First-principles data

| Compound | Space group | Theory | Remark | Formation energy [eV/atom] |
|---|---|---|---|---|
| cubic lanthanum indium oxide | - | PBE | doubtful: it includes the strain energy of another functional's geometry | -2.17 |
| BiSbTe3 | Pmc21 | PET-OMAD-S+D3(BJ) (machine-learned potential) | - | -0.13 |